DFT results

intermetallic Hf2Rh3Sn (P-3m1, No. 164); DFT (r2SCAN); avg. Bader vol. (Hf): 12.7 Å3; avg. Bader vol. (Rh): 19.5 Å3; avg. Bader vol. (Sn): 18.9 Å3
intermetallic Cu2Zn5Ga12 (C2/m, No. 12); DFT (r2SCAN); average Bader charge of Cu: -0.23 e; average Bader charge of Zn: 0.06 e; average Bader charge of Ga: 0.01 e
potassium nickel chromium selenide K2NiCrSe4 (Fddd, No. 70); r2SCAN+rVV10; Ni-3d N(E_F) per eV per Ni atom: 0.84; Cr-3d N(E_F) per eV per Cr atom: 0.63; Se-4p N(E_F) per eV per Se atom: 0.38
rubidium zirconium sulfide Rb2ZrS3 (Cmcm, No. 63); r2SCAN+rVV10; minimum Zr–S interatomic distance: 2.35 angstrom; minimum Rb–S interatomic distance: 3.32 angstrom
zinc gold fluoride ZnAu2F8 (P4/mcc, No. 124); DFT (r2SCAN); formation energy from the elements: -1.56 eV per atom
lithium cerium plutonium chloride Li2CePuCl8 (P2/m, No. 10); hybrid DFT (HSE06); calculated bandgap energy: 3.63 eV
intermetallic Ta6NbPt (Amm2, No. 38); DFT (r2SCAN); Fermi-level density of states: 0.81 per eV per atom
Sr2PdPtO6 (R-3); DFT (r2SCAN); calculated direct band gap: 0.46 eV; calculated fundamental gap including spin–orbit effects: 0.45 eV
intermetallic HfTi5 (Immm, No. 71); DFT (r2SCAN); Hf-5d N(E_F) per eV per Hf atom: 0.43; Ti-3d N(E_F) per eV per Ti atom: 0.58
rubidium thallium cadmium fluoride Rb2TlCdF6 (I4/m, No. 87); DFT (r2SCAN); N(E_F) with SOC: 0.25 per eV per atom
rubidium magnesium molybdenum chloride RbMgMoCl6 (P312, No. 149); r2SCAN+U+rVV10; V_zz(Rb): -3.75 ×10²¹ V/m²; asymmetry parameter η of the Rb EFG tensor: 0.00; magnitude of C_Q(Rb): 12.1 MHz; highest-frequency Rb NQR line: 6.05 MHz; V_zz(Mg): 0.095 ×10²¹ V/m²; asymmetry parameter η of the Mg EFG tensor: 0.00
intermetallic CrMnPd4Ga2 (P4/mmm, No. 123); DFT (r2SCAN); Im ε_inter at ħω = 3 eV: 12; Im ε_inter at ħω = 5 eV: 7.6
intermetallic Ir2CoGa (P4/mmm, No. 123); DFT (r2SCAN); magnitude of C_Q(Ga): 6.31 MHz; highest-frequency Ga NQR line: 3.16 MHz
magnesium titanium vanadium sulfide Mg2Ti3VS8 (Cm, No. 8); DFT (r2SCAN); fractional change in magnetic moment per fractional change in volume: 0.17; bulk modulus: 81.6 GPa
CoFeCrO4 (P4122); r2SCAN+U; minimum Co–O interatomic distance: 1.97 angstrom; minimum Cr–O interatomic distance: 2.00 angstrom; minimum Fe–O interatomic distance: 2.02 angstrom
TaGa3 (I4/mmm); DFT (r2SCAN); number of electrons in occupied 5d states per Ta atom: 4.4; band center ε_5d − E_F of occupied Ta states: -2.95 eV; number of electrons in occupied 4s states per Ga atom: 1.0; band center ε_4s − E_F of occupied Ga states: -7.44 eV; number of electrons in occupied 4p states per Ga atom: 2.1; band center ε_4p − E_F of occupied Ga states: -4.90 eV